{"compound": "BiSbBr6 (10-14)", "space_group": "R3", "method": "optB86b-vdW", "surface energy [J/m²]": 0.21}
{"compound": "K2Pd6Sb (100)", "space_group": "C2/m", "method": "r²SCAN", "surface energy [J/m²]": 0.73}
{"compound": "Li3Sc4Po8 (0001)", "space_group": "P-3m1", "method": "r²SCAN+rVV10", "surface energy [J/m²]": 0.18}
{"compound": "Ba2MgSn2 (010)", "space_group": "Cmcm", "method": "r²SCAN", "surface energy [J/m²]": 0.29}
{"compound": "Ba2PtAg", "space_group": "Amm2", "system": "(001) surface", "method": "r²SCAN", "surface energy [J/m²]": 0.33}
{"compound": "AgPb2Se6 (101)", "space_group": "I4/mcm", "method": "r²SCAN+rVV10", "surface energy [J/m²]": 0.45}
{"compound": "WC-type zirconium monotelluride (20-21)", "method": "GGA-PBE", "surface energy [J/m²]": 1.12}
{"compound": "LiBaIr (0001)", "space_group": "P63/mmc", "method": "GGA-PBE", "surface energy [J/m²]": 0.90}
{"compound": "α-thorium (211)", "method": "GGA-PBE", "surface energy [J/m²]": 1.20}
{"compound": "La2NS (10-14)", "space_group": "R-3m", "method": "r²SCAN", "surface energy [J/m²]": 0.67}
{"compound": "BaThAu4 (10-12)", "space_group": "P6/mmm", "method": "r²SCAN+rVV10", "surface energy [J/m²]": 0.99}
{"compound": "Zr2TeO6", "space_group": "C2/c", "system": "(100) surface", "method": "r²SCAN+rVV10", "surface energy [J/m²]": 0.28}
{"compound": "Ba3SnO (001)", "space_group": "Imma", "method": "r²SCAN+rVV10", "surface energy [J/m²]": 0.65}
{"compound": "NaCaPd2P2 (102)", "space_group": "Pmc21", "method": "r²SCAN", "surface energy [J/m²]": 0.85}
{"compound": "RaPtSi (100)", "space_group": "P213", "method": "r²SCAN", "surface energy [J/m²]": 0.90}
{"compound": "BaAgAs (10-12)", "space_group": "P-6m2", "method": "r²SCAN", "surface energy [J/m²]": 0.75}